Simulation summary

| formula | space group | functional | result |
|---|---|---|---|
| CaBi2O4 | C2/m | r2SCAN+rVV10 shifted to the HSE06 gap | refractive index at 589 nm (perpendicular to the bc plane) 2.16; refractive index at 589 nm (along c) 2.29; refractive index at 589 nm (along b) 2.30 |
| trigonal Pd₂NaK₃F₉ | P-3m1, No. 164 | r2SCAN shifted to the HSE06 gap | refractive index at 589 nm (across c) 1.81; refractive index at 589 nm (along c) 2.37 |
| monoclinic ULa₂Ca₃P₆ | C2/m, No. 12 | r2SCAN+rVV10 shifted to the HSE06 gap | refractive index at 589 nm (nearly perpendicular to the ab plane) 3.28; refractive index at 589 nm (along b) 3.94; refractive index at 589 nm (at 7° from a) 4.19 |
| tetragonal LaNaSe₄ | P4/nbm, No. 125 | r2SCAN+rVV10 shifted to the HSE06 gap | refractive index at 589 nm (across c) 3.19; refractive index at 589 nm (along c) 2.46 |
| orthorhombic LaCsTeCl₂ | Cmcm, No. 63 | r2SCAN+rVV10 shifted to the HSE06 gap | refractive index at 589 nm (along a) 2.32; refractive index at 589 nm (along b) 1.94; refractive index at 589 nm (along c) 2.33 |
| tetragonal Mo₂AgYO₈ | I-4m2, No. 119 | r2SCAN shifted to the HSE06 gap | refractive index at 589 nm (across c) 2.08; refractive index at 589 nm (along c) 2.17 |
| trigonal HfSc₂Ag₂S₆ | P-31m, No. 162 | r2SCAN shifted to the HSE06 gap | refractive index at 589 nm (across c) 3.22; refractive index at 589 nm (along c) 3.28 |
| triclinic C₂₂H₄₂N₄NiO₆ | P-1, No. 2 | r2SCAN+rVV10 shifted to the HSE06 gap | refractive index at 589 nm (at 7° from a) 1.59; refractive index at 589 nm (at 58° from c) 1.62; refractive index at 589 nm (at 35° from c) 1.64 |
| Ge4Se3S | P-1 | r2SCAN+rVV10 shifted to the HSE06 gap | refractive index at 589 nm (at 34° from b) 4.34; refractive index at 589 nm (at 43° from a) 4.31; refractive index at 589 nm (at 23° from c) 4.59 |
| triclinic Ag₄P₃Se₄ | P-1, No. 2 | r2SCAN shifted to the HSE06 gap | refractive index at 589 nm (at 33° from a) 3.17; refractive index at 589 nm (at 16° from b) 3.22; refractive index at 589 nm (at 46° from c) 3.48 |
| CsLuF4 | Cmcm | r2SCAN shifted to the HSE06 gap | refractive index at 589 nm (along a) 1.44; refractive index at 589 nm (along b) 1.45; refractive index at 589 nm (along c) 1.44 |
| orthorhombic ThSF₂ | Pmmn, No. 59 | r2SCAN shifted to the HSE06 gap | refractive index at 589 nm (along a) 2.19; refractive index at 589 nm (along b) 2.37; refractive index at 589 nm (along c) 2.17 |
| tetragonal YRbTe₄ | P4/nbm, No. 125 | r2SCAN+rVV10 shifted to the HSE06 gap | refractive index at 589 nm (across c) 4.66; refractive index at 589 nm (along c) 2.62 |
| triclinic CuRuO₅As | P-1, No. 2 | r2SCAN shifted to the HSE06 gap | refractive index at 589 nm (at 35° from a) 1.51; refractive index at 589 nm (at 54° from b) 2.48; refractive index at 589 nm (at 3° from c) 3.93 |
| YAgSe2 | P212121 | r2SCAN shifted to the HSE06 gap | refractive index at 589 nm (along a) 2.90; refractive index at 589 nm (along b) 3.01; refractive index at 589 nm (along c) 3.00 |
| monoclinic Pu₂CeSr₃N₆ | C2/m, No. 12 | r2SCAN shifted to the HSE06 gap | refractive index at 589 nm (at 33° from c) 2.58; refractive index at 589 nm (at 47° from a) 3.45; refractive index at 589 nm (along b) 3.77 |